{"compound": "HfPt9Sn2 intermetallic", "space_group": "P4/mmm", "system": "neutral platinum vacancy (V_Pt) (site 2 of 4), 24-atom supercell, elemental reference states", "method": "SevenNet-0 (machine-learned potential)", "formation enthalpy [eV]": 0.41}
{"compound": "FrRb2Br3 (francium rubidium bromide)", "space_group": "P-3m1", "system": "(10-10) surface, t_film = 4.3 Å", "method": "r2SCAN", "calculated minimum direct band gap [eV]": 3.920}
{"compound": "Pb2O3", "system": "(001) film, about 9 Å thick, with Si for the outermost Pb", "method": "r2SCAN", "CBM depth below vacuum [eV]": 5.51}
{"compound": "Po3 Rb2", "space_group": "Cc", "method": "HSE06", "remark": "doubtful", "calculated largest energy gap near the Fermi level [eV]": 0.627, "calculated ε(lowest unoccupied) − ε(highest occupied) [eV]": 0.627}
{"compound": "Mg5ZnO6 (magnesium zinc oxide)", "space_group": "P4/mmm", "system": "gold at the zinc position (Au_Zn), substituted fraction x = 1/4", "method": "r2SCAN", "remark": "doubtful: the cell may not be fully relaxed", "cell length a [Å]": 2.994, "c lattice constant [Å]": 12.81}
{"compound": "ordered MgS0.5Te0.5", "space_group": "R3m", "method": "HSE06", "calculated energy band gap [eV]": 2.33}
{"compound": "Sc9Ga3O2 (scandium gallium oxide)", "space_group": "P-3m1", "system": "neutral gallium vacancy (V_Ga) (site 2 of 2), 28-atom supercell, elemental reference states", "method": "r2SCAN+SOC", "remark": "doubtful: it includes the strain energy of another functional's geometry", "formation enthalpy [eV]": 3.20}
{"compound": "ordered In0.8Al0.2P0.8As0.2", "space_group": "Imm2", "system": "tin at the indium position (Sn_In) (site 3 of 4), substituted fraction x = 1/12", "method": "PBEsol", "energy of substitution [eV]": 1.12}
{"compound": "Li2PbO3", "space_group": "C2/c", "system": "(010) surface, 9.3 Å film", "method": "HSE06", "average nearest-neighbor distance ⟨d_NN⟩ [Å]": 1.970, "slab thickness between the outermost nuclei [Å]": 7.771, "separation of the closest pair of atoms [Å]": 1.855}
{"compound": "ordered In0.25Al0.75P0.5Sb0.5", "space_group": "P3m1", "method": "SevenNet-l3i5 (machine-learned potential)", "ΔH_f [eV/atom]": -0.26}
{"compound": "FePd2O6 (iron palladium oxide)", "system": "platinum at the palladium position (Pt_Pd) in a sheet, substituted fraction x = 1/8", "method": "MS-B86bl", "DOS near E_F (about ±0.4 eV) [states/eV per atom]": 0.193, "spin polarisation in the vicinity of the Fermi level [%]": -94.32, "total magnetization of the cell [μ_B]": 8, "largest local spin magnetic moment μ_spin [μ_B]": 1.851}
{"compound": "Nb3Ru", "space_group": "Cmcm", "system": "(001) surface, 6.8 Å film", "method": "HSE06", "work function Φ [eV]": 4.49}
{"compound": "TiIrRhGa intermetallic", "space_group": "I-4m2", "system": "neutral gallium vacancy (V_Ga), 32-atom supercell, elemental reference states", "method": "PET-MAD-S 1.6 (machine-learned potential)", "formation enthalpy [eV]": 2.42}
{"compound": "La4 P1 S2 Se1", "space_group": "I-4m2", "method": "HSE12s", "volume per atom [A^3/atom]": 26.5}
{"compound": "GeSi3", "space_group": "Pmmn", "system": "(001) surface, 10.9 Å film, hydrogen-capped", "method": "EV93", "CBM depth below vacuum [eV]": 3.26}
{"compound": "V2WRh intermetallic", "space_group": "P4/mmm", "system": "(110) surface, t_film = 6.4 Å", "method": "LDA", "remark": "doubtful: it includes the strain energy of another functional's geometry", "E_surf [J m⁻²]": 3.14}
{"compound": "ordered Hf0.25Zr0.5Ti0.25N(11-20)", "space_group": "P3m1", "system": "t_film = 7.7 Å", "method": "r2SCAN", "E_surf [J m⁻²]": 2.55}
{"compound": "C1 Sb2 Ta2", "space_group": "R-3m", "system": "sheet, 1-layer-thick film", "method": "HSE06+D3(BJ)", "DOS near E_F (about ±0.2 eV) [states/eV per atom]": 0.322}
{"compound": "Fe2NiSn3 intermetallic", "space_group": "Cmmm", "method": "HSE06", "remark": "doubtful: the cell isn't fully relaxed", "magnetization M [μB/atom]": 0.90}
{"compound": "VPd intermetallic", "space_group": "P4/nmm", "method": "optB86b-vdW", "remark": "doubtful: it includes the strain energy of another functional's geometry", "ΔH_f [eV/atom]": -0.18}
{"compound": "NiIn2Te4 (nickel indium telluride)", "space_group": "I-4", "system": "copper at the nickel position (Cu_Ni), substituted fraction x = 1/5", "method": "PET-OMat-S (machine-learned potential)", "energy of substitution [eV]": -0.27}
{"compound": "S1 Se1 W1", "space_group": "Pm", "system": "sheet, 2L", "method": "rVV10", "electron effective mass [m_0]": 0.47}
{"compound": "W3Mo13", "space_group": "Amm2", "system": "neutral Mo-on-W antisite (next to 7 Mo and 1 W), 32-atom cell", "method": "HSE06", "DOS near E_F (about ±0.4 eV) [states/eV per atom]": 0.451}
{"compound": "Al2AsSb", "space_group": "Pmc21", "system": "(010) surface, 21.7 Å film", "method": "HSE06", "calculated minimum direct band gap [eV]": 1.309}